hybrid DFT (HSE06) run on Zr₅Hg (P4/mmm) finished: enthalpy of formation = -0.07 eV atom⁻¹
AM05 run on InGaAl₂Sb₂As₂ (Cm) (remark: doubtful: it includes the strain energy of another functional's geometry) finished: enthalpy of formation = -0.18 eV atom⁻¹